First-principles data

According to BEEF-vdW on rescaled rev-vdW-DF2 geometries, interstitially dissolved hydrogen just under the stepped (211) face of rhodium (weakest-bound H at 15.5 atoms/nm² (11/cell), most stable site at 2.15–4.3 Å depth, others still adsorbed) (remark: the same calculation in rev-vdW-DF2 missed its lab check on pure metals) has a ΔE relative to on-surface H of 0.58 eV.